gas-phase dissociative electron attachment e⁻ + SbMe2 → SbMe + CH3⁻ by CCSD(T)//ωB97X-D3(BJ) (remark: not checked against measurements) → thermochemical threshold energy at 0 K 2.15 eV
gas-phase dissociative ionization e⁻ + Rh(acac)(C2H4)2 → Rh(C2H4)2 + acac⁺ (rearranged) + 2 e⁻, acac: acetylacetonato by r²SCAN-D4//ωB97X-D3(BJ) (remark: not checked against measurements) → thermochemical threshold energy at 0 K 12.32 eV
the gas-phase ion-pair formation e⁻ + GaH2Br → GaH2⁺ + Br⁻ + e⁻ by r²SCAN-D4//ωB97X-D3(BJ) (remark: not checked against measurements) → thermochemical threshold energy at 0 K 7.81 eV
electron-impact ion-pair formation from gas-phase TaH2Cl3 giving TaH2Cl2⁺ and Cl⁻ by ωB97M-V//ωB97X-D3(BJ) (remark: not checked against measurements) → thermochemical threshold energy at 0 K 8.26 eV
reaction W(C6H6)(g) + e⁻ → W(g) + C6H6⁺(g) + 2e⁻ by B2GP-PLYP-D3(BJ)//ωB97X-D3(BJ) (remark: not checked against measurements; a ground state's spin is unsure) → thermochemical threshold energy at 0 K 11.62 eV
gas-phase dissociative electron attachment e⁻ + Ti(MeCp)Cl3 → Ti(MeCp)Cl2 + Cl⁻ by ωB97M-V//ωB97X-D3(BJ) (remark: not checked against measurements) → thermochemical threshold energy at 0 K -0.15 eV
the gas-phase ion-pair formation e⁻ + W(NH3) → W⁻ + NH3⁺ + e⁻ by B2GP-PLYP-D3(BJ)//ωB97X-D3(BJ) (remark: not checked against measurements) → thermochemical threshold energy at 0 K 10.24 eV
dissociative electron capture by gaseous BFCl to give BCl + F⁻ by CCSD(T)//ωB97X-D3(BJ) (remark: not checked against measurements) → thermochemical threshold energy at 0 K 1.90 eV